According to r²SCAN+D3(BJ), antimony trifluoride (SbF3) (space group Ama2, orthorhombic) (pressurized to 0.5 GPa) has a lowest optical phonon at the zone centre (negative if imaginary) of 63.21 cm⁻¹.

According to r2SCAN meta-GGA, Al2B3N5 (space group Imm2, orthorhombic) (pressurized to 3 GPa) has a lowest optical phonon at the zone centre (negative if imaginary) of 255.5 cm⁻¹, a mean lattice thermal conductivity at 300 K of 104.2 W/(m K) and a mean lattice thermal conductivity at 300 K with a single isotope of each element of 108.5 W/(m K).

According to rVV10, F2O6P2Te (space group P-3, trigonal) ((0001) biaxial strain, ε = -1%) has a lowest optical phonon at the zone centre (negative if imaginary) of 43.88 cm⁻¹.

According to HSE03, CuPd2Zn (space group Fm-3m, cubic) ((110) biaxial strain, ε = -0.8%) has a lowest optical phonon at the zone centre (negative if imaginary) of 152.6 cm⁻¹.

At the PBE0 level, alpha-gallium nitride ((10-10) biaxial strain, ε = +1%) shows a lowest optical phonon at the zone centre (negative if imaginary) of 144.6 cm⁻¹.

According to SevenNet-0+D3(BJ) (machine-learned potential), AgCsRbSb (space group P21/m, monoclinic) (remark: doubtful: it relaxed to a cell whose proportions differ from the given one's by over 8%) has a lowest optical phonon at the zone centre (negative if imaginary) of 41.17 cm⁻¹.

At the DFT (PBEsol) level, B4AlSb3As2 (space group Imm2) (+2.25% uniaxial strain along [001]) shows a lowest optical phonon at the zone centre (negative if imaginary) of 59.31 cm⁻¹.

According to r2SCAN meta-GGA, CdMgSe3Zn (space group Cm, monoclinic) has a lowest optical phonon at the zone centre (negative if imaginary) of 52.35 cm⁻¹, a mean lattice thermal conductivity at 300 K of 6.727 W/(m K) and a mean lattice thermal conductivity at 300 K with a single isotope of each element of 6.947 W/(m K).

According to MACE-MPA-0 (machine-learned potential), K3RbAg2Sb2 (space group Pm) has a lowest optical phonon at the zone centre (negative if imaginary) of 51.68 cm⁻¹.

According to HSE06 hybrid DFT, H6MnNa3 (space group R-3, rhombohedral) ((11-20) biaxial strain, ε = -1.2%) has a lowest optical phonon at the zone centre (negative if imaginary) of 102.0 cm⁻¹.

At the DFT (PBEsol) level, RbIF (space group I4/mmm) shows a lowest optical phonon at the zone centre (negative if imaginary) of 38.72 cm⁻¹.

At the r²SCAN+D3(BJ) level, ordered Bi2Te1.5S1.5 (space group Pmn21, orthorhombic) (+2.25% [010]/[100] shear strain) shows a lowest optical phonon at the zone centre (negative if imaginary) of 12.98 cm⁻¹.

At the HISS level, Al6AuZn2 (space group P-62m, hexagonal) shows a lowest optical phonon at the zone centre (negative if imaginary) of 82.72 cm⁻¹.

According to DFT (PBEsol), BaMgO2 (space group P4/nmm, tetragonal) (pressurized to 12 GPa) has a lowest optical phonon at the zone centre (negative if imaginary) of 92.76 cm⁻¹.

At the DFT (PBEsol) level, Al4AuRh3 (space group P4/mmm, tetragonal) shows a lowest optical phonon at the zone centre (negative if imaginary) of 43.44 cm⁻¹.

According to DFT (PBEsol), ordered Ga0.8Al0.2P0.4As0.6 (space group R3m, rhombohedral) has a lowest optical phonon at the zone centre (negative if imaginary) of 45.10 cm⁻¹, a mean lattice thermal conductivity at 300 K of 27.51 W/(m K), a lattice thermal conductivity across the c axis at 300 K of 31.74 W/(m K) and a mean lattice thermal conductivity at 300 K with a single isotope of each element of 27.99 W/(m K).

According to DFT (PBEsol), FeNiPt2 (space group P4/mmm, tetragonal) (uniaxial strain ∥ [001]: -2.25%) has a lowest optical phonon at the zone centre (negative if imaginary) of 110.6 cm⁻¹.

At the MACE-MPA-0 (machine-learned potential) level, AgCu2SbTe4 (space group I-42m) (-1.5% biaxial strain in the (110) plane) shows a lowest optical phonon at the zone centre (negative if imaginary) of 37.33 cm⁻¹.

According to HSEsol, Ca2MoO5 (space group C2, monoclinic) has a lowest optical phonon at the zone centre (negative if imaginary) of 168.0 cm⁻¹.

According to DFT (PBEsol), CeFeGe3 (space group I4mm) (+1% uniaxial strain along [001]) has a lowest optical phonon at the zone centre (negative if imaginary) of 103.6 cm⁻¹.

At the PET-MAD-S 1.6 (machine-learned potential) level, In2Ga3N5 (space group Imm2) shows a lowest optical phonon at the zone centre (negative if imaginary) of 91.52 cm⁻¹.

At the DFT (PBEsol) level, CaCd3O4 (space group Pmmm, orthorhombic) shows a lowest optical phonon at the zone centre (negative if imaginary) of 97.88 cm⁻¹.

At the SG4 level, Cl6PoRb2 (space group I4/m, tetragonal) shows a lowest optical phonon at the zone centre (negative if imaginary) of 11.17 cm⁻¹, a mean electronic relative permittivity of 3.002, a long-wavelength refractive index (mean over directions) of 1.733 and a birefringence (extraordinary less ordinary index) of -0.001.

At the DFT (PBEsol) level, CsK2O8P2Sc (space group P-3m1, trigonal) (uniaxial strain ∥ [11-20]: +2.4%) shows a lowest optical phonon at the zone centre (negative if imaginary) of 60.82 cm⁻¹, a mean electronic relative permittivity of 3.071 and a long-wavelength refractive index (mean over directions) of 1.752.